First-principles data

We ran r²SCAN+rVV10 on La₃GaO₆ (space group #36) and found that its crystallographic density D_x is 6.18 g/cm³, its E_hull (compound itself excluded from the hull) is 2 meV/atom and its cohesive energy E_c is 6.67 eV atom⁻¹.
When SrSmAlO₄ (space group #107) is calculated with r²SCAN, the crystallographic density D_x is 6.44 g/cm³ and the E_hull (compound itself excluded from the hull) is 8 meV/atom.
We ran r²SCAN on GaNb₃O₉ (space group #26) and found that its crystallographic density D_x is 5.21 g/cm³, its E_hull (compound itself excluded from the hull) is 90 meV/atom and its cohesive energy E_c is 6.32 eV atom⁻¹.
When BaCdSe₂ (space group #62) is calculated with r²SCAN+rVV10, the crystallographic density D_x is 5.73 g/cm³, the E_hull (compound itself excluded from the hull) is 22 meV/atom and the cohesive energy E_c is 3.80 eV atom⁻¹.